Calculated properties

Within r²SCAN+rVV10, Rb2O (space group Fd-3m) is found to have a density of 3.24 g/cc and a cohesive energy (E$_{coh}$) of 2.54 eV atom⁻¹. In experiments on Rb2O (Fm-3m), the density is 4 g/cm³ and the cohesive energy is 2.58 eV per atom (heats of formation).
BAsO$_{3}$ (space group R3) was studied in DFT (r2SCAN), where its density equals 1.40 g/cc, its energy relative to the most stable decomposition products equals 43 meV atom⁻¹ and its cohesive energy (E$_{coh}$) equals 5.38 eV atom⁻¹.
Within DFT (r2SCAN), ordered Mg$_{0.5}$Zn$_{0.5}$SiP$_{2}$ (space group P222$_{1}$) is found to have a density of 2.82 g/cc, an energy relative to the most stable decomposition products of 17 meV atom⁻¹ and a cohesive energy (E$_{coh}$) of 3.71 eV atom⁻¹.
PbBi$_{6}$Te$_{10}$ (space group R$\bar{3}$m) was studied in r²SCAN+rVV10, where its density equals 7.66 g/cc, its energy relative to the most stable decomposition products equals -1 meV atom⁻¹ and its cohesive energy (E$_{coh}$) equals 2.85 eV atom⁻¹.
Within r²SCAN+rVV10, 2H-tantalum ditelluride (NSP calculation) is found to have a density of 8.92 g/cc and a DOS(E$_{F}$) of 0.92 per eV per atom. As measured, TaTe2 (phase not stated) has a density of 9.4 g/cm³ (monoclinic).
Within r²SCAN+rVV10, CsKBe2O3 (space group C2/m) is found to have a density of 3.37 g/cc, an energy relative to the most stable decomposition products of 41 meV atom⁻¹ and a cohesive energy (E$_{coh}$) of 4.87 eV atom⁻¹.
InPaF$_{6}$ (space group R$\bar{3}$m) was studied in DFT (r2SCAN), where its density equals 5.11 g/cc, its energy relative to the most stable decomposition products equals 87 meV atom⁻¹ and its cohesive energy (E$_{coh}$) equals 5.21 eV atom⁻¹.
Within DFT (r2SCAN), Th$_{2}$Ta$_{6}$O$_{19}$ (space group P6$_{3}$/mcm) is found to have a density of 8.71 g/cc, an energy relative to the most stable decomposition products of 33 meV atom⁻¹ and a cohesive energy (E$_{coh}$) of 7.52 eV atom⁻¹.
palladium(II) chloride (space group Cm) was studied in r²SCAN+rVV10, where its density equals 4.43 g/cc, its energy relative to the most stable decomposition products equals 77 meV atom⁻¹ and its cohesive energy (E$_{coh}$) equals 2.99 eV atom⁻¹. In the lab, PdCl2 (phase not stated) shows a cohesive energy of 2.83 eV per atom (heats of formation). In the lab, PdCl2 (rhombic, Pnnm) shows a density of 4 g/cm³.
CaAlSiH (space group P3m1) was studied in r²SCAN+rVV10, where its density equals 2.31 g/cc, its energy relative to the most stable decomposition products equals 4 meV atom⁻¹ and its cohesive energy (E$_{coh}$) equals 3.76 eV atom⁻¹.
hexagonal tungsten carbide (space group P$\bar{6}$m2) was studied in DFT (PBE), where its density equals 15.45 g/cc, its energy relative to the most stable decomposition products equals -123 meV atom⁻¹, its cohesive energy (E$_{coh}$) equals 8.27 eV atom⁻¹ and its DOS(E$_{F}$) equals 0.15 per eV per atom. In experiments on WC (P-6m2), the density is 15.72 g/cm³ (hexagonal) and the cohesive energy is 8.31 eV per atom (hexagonal, atomization energy from thermochemical data at 298 K).
rubidium germanium iodide (space group Pna2$_{1}$) was studied in r²SCAN+rVV10, where its density equals 4.40 g/cc, its energy relative to the most stable decomposition products equals 9 meV atom⁻¹ and its cohesive energy (E$_{coh}$) equals 2.73 eV atom⁻¹.
Within DFT (r2SCAN), La$_{2}$NiGe$_{3}$ (space group Fmmm) is found to have a density of 6.88 g/cc, an energy relative to the most stable decomposition products of -21 meV atom⁻¹, a cohesive energy (E$_{coh}$) of 4.90 eV atom⁻¹ and a DOS(E$_{F}$) of 0.52 per eV per atom.
Within r²SCAN+U, Y$_{2}$CuCoO$_{6}$ (space group P2$_{1}$/c) is found to have a density of 6.08 g/cc and an energy relative to the most stable decomposition products of 31 meV atom⁻¹.
KMnPdBr$_{5}$ (space group P2$_{1}$/m) was studied in r²SCAN+U+rVV10, where its density equals 4.22 g/cc and its energy relative to the most stable decomposition products equals 50 meV atom⁻¹.
SrZn$_{2}$ (space group Imma) was studied in DFT (r2SCAN), where its density equals 5.18 g/cc, its energy relative to the most stable decomposition products equals -11 meV atom⁻¹, its cohesive energy (E$_{coh}$) equals 1.83 eV atom⁻¹ and its DOS(E$_{F}$) equals 0.52 per eV per atom.
Within r²SCAN+rVV10, Bi2HgTe4 (space group P3m1) is found to have a density of 7.67 g/cc, an energy relative to the most stable decomposition products of 42 meV atom⁻¹ and a cohesive energy (E$_{coh}$) of 2.46 eV atom⁻¹.
Within r²SCAN+rVV10, Rb$_{2}$Mn$_{3}$Te$_{4}$ (space group Ibam) is found to have a density of 4.76 g/cc, an energy relative to the most stable decomposition products of -67 meV atom⁻¹ and a cohesive energy (E$_{coh}$) of 3.36 eV atom⁻¹.
Within DFT (r2SCAN), LiTiCu$_{2}$ (space group Fm$\bar{3}$m) is found to have a density of 5.73 g/cc, an energy relative to the most stable decomposition products of 140 meV atom⁻¹, a cohesive energy (E$_{coh}$) of 3.47 eV atom⁻¹ and a DOS(E$_{F}$) of 0.94 per eV per atom.
Within DFT (r2SCAN), K$_{2}$NiCr$_{9}$S$_{16}$ (space group P$\bar{1}$) is found to have a density of 3.59 g/cc, an energy relative to the most stable decomposition products of 14 meV atom⁻¹ and a cohesive energy (E$_{coh}$) of 4.11 eV atom⁻¹.
Within r²SCAN+rVV10, Cs2CuNbSe4 (space group Fddd) is found to have a density of 4.68 g/cc, an energy relative to the most stable decomposition products of -11 meV atom⁻¹ and a cohesive energy (E$_{coh}$) of 4.06 eV atom⁻¹.
Within r²SCAN+rVV10, Cs2VCl6 (space group I4/mmm) is found to have a density of 3.41 g/cc, an energy relative to the most stable decomposition products of -64 meV atom⁻¹ and a cohesive energy (E$_{coh}$) of 3.58 eV atom⁻¹.
Within DFT (r2SCAN), ZrRe$_{2}$Si$_{6}$ (space group I4/mmm) is found to have a density of 8.36 g/cc, an energy relative to the most stable decomposition products of 179 meV atom⁻¹, a cohesive energy (E$_{coh}$) of 5.72 eV atom⁻¹ and a DOS(E$_{F}$) of 0.28 per eV per atom.
Within r²SCAN+U, Cu$_{2}$NiMnO$_{4}$ (space group P2/m) is found to have a density of 5.88 g/cc, an energy relative to the most stable decomposition products of 2 meV atom⁻¹ and a DOS(E$_{F}$) of 0.04 per eV per atom.
Within DFT (r2SCAN), KSnBi (space group P6$_{3}$mc) is found to have a density of 5.24 g/cc.
Within r²SCAN+rVV10, MnSeS (space group F$\bar{4}$3m) is found to have a density of 4.71 g/cc, an energy relative to the most stable decomposition products of 1 meV atom⁻¹ and a cohesive energy (E$_{coh}$) of 3.82 eV atom⁻¹.
Within r²SCAN+rVV10, Co$_{2}$PdTa$_{4}$Se$_{12}$ (space group C2/m) is found to have a density of 7.74 g/cc, an energy relative to the most stable decomposition products of -29 meV atom⁻¹, a cohesive energy (E$_{coh}$) of 4.99 eV atom⁻¹ and a DOS(E$_{F}$) of 0.05 per eV per atom.
Within r²SCAN+rVV10, Tl$_{3}$BiCl$_{6}$ (space group P4$_{2}$/m) is found to have a density of 5.92 g/cc and a cohesive energy (E$_{coh}$) of 3.00 eV atom⁻¹.
RbMn2Be2As3 (space group P4mm) was studied in r²SCAN+rVV10, where its density equals 4.57 g/cc and its cohesive energy (E$_{coh}$) equals 3.51 eV atom⁻¹.
thiospinel CuIr$_{2}$S$_{4}$ (space group Fd$\bar{3}$m) was studied in DFT (PBE), where its density equals 7.84 g/cc, its energy relative to the most stable decomposition products equals -28 meV atom⁻¹, its cohesive energy (E$_{coh}$) equals 4.73 eV atom⁻¹ and its DOS(E$_{F}$) equals 0.61 per eV per atom. Experimentally, it has a density of 7.84 g/cm³ (cuproiridisite).
AlSiO$_{2}$(PO$_{4}$) (space group P1) was studied in DFT (r2SCAN), where its density equals 2.62 g/cc and its cohesive energy (E$_{coh}$) equals 6.05 eV atom⁻¹.
Within DFT (PBEsol), Rb$_{2}$Tl$_{8}$S$_{5}$ (space group P1) is found to have a density of 7.33 g/cc.